DFT results

1. AgBr$_8$Cs$_2$Hg$_2$ (space group C2/m): r2SCAN+rVV10 electrons per atom (filled shells, Br 4p) 5.5, band centre from the Fermi level (filled shells, Br 4p) -2.38 eV
2. Dy$_2$HoO$_6$Rb$_3$ (space group C2/m): r²SCAN electrons per atom (filled shells, O 2p) 5.1, band centre from the valence band top (filled shells, O 2p) -1.06 eV
3. Br$_{10}$RbRe$_3$ (space group C2/m): r2SCAN+rVV10 electrons per atom (filled shells, Rb 4p) 6.0, band centre from the valence band top (filled shells, Rb 4p) -9.78 eV, electrons per atom (filled shells, Re 5d) 5.4, band centre from the valence band top (filled shells, Re 5d) -3.26 eV, electrons per atom (filled shells, Br 4p) 5.3, band centre from the valence band top (filled shells, Br 4p) -2.64 eV
4. BaNi5Ge2 (space group Immm): r²SCAN electrons per atom (filled shells, Ba 5p) 5.9, band centre from the Fermi level (filled shells, Ba 5p) -13.12 eV, electrons per atom (filled shells, Ni 3d) 8.9, band centre from the Fermi level (filled shells, Ni 3d) -1.82 eV, electrons per atom (filled shells, Ge 4s) 1.5, band centre from the Fermi level (filled shells, Ge 4s) -9.41 eV
5. H$_6$K$_2$O$_6$Po (space group R$\bar{3}$): r²SCAN electrons per atom (filled shells, K 3p) 6.0, band centre from the valence band top (filled shells, K 3p) -12.63 eV, electrons per atom (filled shells, Po 6p) 1.7, band centre from the valence band top (filled shells, Po 6p) -5.25 eV, electrons per atom (filled shells, O 2p) 5.0, band centre from the valence band top (filled shells, O 2p) -3.32 eV
6. Cd$_2$HgO$_6$Pu (space group P1): r2SCAN+U electrons per atom (filled shells, Hg 5d) 9.8, band centre from the valence band top (filled shells, Hg 5d) -5.67 eV, electrons per atom (filled shells, Cd 4d) 9.9, band centre from the valence band top (filled shells, Cd 4d) -7.21 eV, electrons per atom (filled shells, Pu 6d) 1.7, band centre from the valence band top (filled shells, Pu 6d) -3.97 eV
7. AlAu$_6$CuSr$_2$ (space group C2/m): r²SCAN electrons per atom (filled shells, Cu 3d) 9.8, band centre from the Fermi level (filled shells, Cu 3d) -2.64 eV, electrons per atom (filled shells, Au 5d) 9.8, band centre from the Fermi level (filled shells, Au 5d) -4.77 eV, electrons per atom (filled shells, Al 3p) 2.7, band centre from the Fermi level (filled shells, Al 3p) -3.49 eV
8. InNb$_{14}$Ti (space group P4/mmm): r²SCAN electrons per atom (filled shells, In 5p) 2.4, band centre from the Fermi level (filled shells, In 5p) -2.69 eV
9. Cs3NaPb4 (space group Cmcm): r²SCAN electrons per atom (filled shells, Cs 5p) 6.0, band centre from the valence band top (filled shells, Cs 5p) -10.20 eV, electrons per atom (filled shells, Pb 6s) 1.7, band centre from the valence band top (filled shells, Pb 6s) -7.75 eV, electrons per atom (filled shells, Pb 6p) 2.9, band centre from the valence band top (filled shells, Pb 6p) -1.22 eV
10. FeCo5 (space group C2/m): r²SCAN electrons per atom (filled shells, Fe 3d) 6.7, band centre from the Fermi level (filled shells, Fe 3d) -3.35 eV, electrons per atom (filled shells, Co 3d) 7.7, band centre from the Fermi level (filled shells, Co 3d) -3.19 eV
11. Ga$_4$NiPd$_3$Y$_2$ (space group P$\bar{4}$m2): r²SCAN electrons per atom (filled shells, Y 4d) 1.9, band centre from the Fermi level (filled shells, Y 4d) -2.47 eV, electrons per atom (filled shells, Ni 3d) 8.8, band centre from the Fermi level (filled shells, Ni 3d) -1.85 eV, electrons per atom (filled shells, Pd 4d) 9.2, band centre from the Fermi level (filled shells, Pd 4d) -3.72 eV
12. NiZn$_3$ (space group I4/mmm): r²SCAN electrons per atom (filled shells, Ni 3d) 9.1, band centre from the Fermi level (filled shells, Ni 3d) -1.87 eV, electrons per atom (filled shells, Zn 3d) 10, band centre from the Fermi level (filled shells, Zn 3d) -7.87 eV
13. Ca$_2$Ir$_2$Pa (space group C2/c): r²SCAN electrons per atom (filled shells, Pa 6d) 3.5, band centre from the Fermi level (filled shells, Pa 6d) -2.71 eV, electrons per atom (filled shells, Pa 5f) 1.7, band centre from the Fermi level (filled shells, Pa 5f) -1.99 eV, electrons per atom (filled shells, Ir 5d) 8.1, band centre from the Fermi level (filled shells, Ir 5d) -3.01 eV
14. GaNiRhZr (space group I$\bar{4}$m2): r²SCAN electrons per atom (filled shells, Zr 4d) 3.1, band centre from the Fermi level (filled shells, Zr 4d) -3.08 eV, electrons per atom (filled shells, Ni 3d) 8.8, band centre from the Fermi level (filled shells, Ni 3d) -2.25 eV, electrons per atom (filled shells, Rh 4d) 8.3, band centre from the Fermi level (filled shells, Rh 4d) -3.13 eV
15. Hf$_2$Rh$_3$Ti (space group P$\bar{3}$m1): r²SCAN electrons per atom (filled shells, Hf 5d) 2.9, band centre from the Fermi level (filled shells, Hf 5d) -3.41 eV, electrons per atom (filled shells, Ti 3d) 2.7, band centre from the Fermi level (filled shells, Ti 3d) -2.48 eV, electrons per atom (filled shells, Rh 4d) 8.3, band centre from the Fermi level (filled shells, Rh 4d) -3.48 eV
16. InNi$_2$O$_6$Sn (space group R3): r2SCAN+U electrons per atom (filled shells, Sn 5s) 0.7, band centre from the Fermi level (filled shells, Sn 5s) -6.93 eV, electrons per atom (filled shells, Sn 5p) 0.9, band centre from the Fermi level (filled shells, Sn 5p) -4.59 eV, electrons per atom (filled shells, O 2p) 5.0, band centre from the Fermi level (filled shells, O 2p) -3.26 eV
17. TiNi3Zn2 (space group P4/mmm): r²SCAN electrons per atom (filled shells, Ti 3d) 3.0, band centre from the Fermi level (filled shells, Ti 3d) -2.13 eV, electrons per atom (filled shells, Ni 3d) 9.0, band centre from the Fermi level (filled shells, Ni 3d) -2.08 eV, electrons per atom (filled shells, Zn 3d) 10, band centre from the Fermi level (filled shells, Zn 3d) -7.47 eV
18. ScIrGa (space group Pnma): r²SCAN electrons per atom (filled shells, Sc 3d) 1.8, band centre from the Fermi level (filled shells, Sc 3d) -2.34 eV, electrons per atom (filled shells, Ir 5d) 8.1, band centre from the Fermi level (filled shells, Ir 5d) -2.73 eV, electrons per atom (filled shells, Ga 4s) 1.2, band centre from the Fermi level (filled shells, Ga 4s) -7.12 eV
19. PRh$_2$SnSr (space group P4/nmm): r²SCAN electrons per atom (filled shells, P 3p) 3.7, band centre from the Fermi level (filled shells, P 3p) -4.62 eV
20. At$_3$GeRb (space group P2$_1$/m): r2SCAN+rVV10 electrons per atom (filled shells, Rb 4p) 6.0, band centre from the valence band top (filled shells, Rb 4p) -10.86 eV, electrons per atom (filled shells, Ge 4s) 1.9, band centre from the valence band top (filled shells, Ge 4s) -6.98 eV, electrons per atom (filled shells, Ge 4p) 2.0, band centre from the valence band top (filled shells, Ge 4p) -2.77 eV
21. F$_2$Hg$_2$O$_2$Se (space group P2/c): r2SCAN+rVV10 electrons per atom (filled shells, F 2p) 5.6, band centre from the valence band top (filled shells, F 2p) -3.13 eV
22. Sr2RhBiN (space group P4/mmm): r2SCAN+rVV10 electrons per atom (filled shells, N 2p) 4.2, band centre from the Fermi level (filled shells, N 2p) -4.13 eV
23. BMg$_3$N$_3$ (space group P4/mmm): r²SCAN electrons per atom (filled shells, B 2p) 1.5, band centre from the valence band top (filled shells, B 2p) -5.99 eV, electrons per atom (filled shells, N 2p) 4.7, band centre from the valence band top (filled shells, N 2p) -4.04 eV
24. CaK$_2$Sb$_2$Yb (space group P$\bar{4}$m2): r2SCAN+rVV10 electrons per atom (filled shells, K 3p) 6.0, band centre from the valence band top (filled shells, K 3p) -15.90 eV, electrons per atom (filled shells, Yb 5d) 1.6, electrons per atom (filled shells, Yb 4f) 13.9, band centre from the valence band top (filled shells, Yb 4f) -0.04 eV, electrons per atom (filled shells, Sb 5s) 1.6